Computed values

1. wurtzite AlN (space group P63mc), Hf on Al's site next to Li on Al's site, charge +1, spin 1, about Cs symmetry, nucleus: Al with 4 N at 1.87 to 1.89 Å, 1.89 Å from the atom with the most spin, mean of 2 alike, the lower in isotropic coupling's size of 2 such: PBEsol on HSE06 geometries (remark: the isotropic part lacks core polarization) ²⁷Al Fermi contact coupling A_iso -11.0 MHz, ²⁷Al dipolar hyperfine coupling b (A_∥ = a_iso + 2b) 0.49 MHz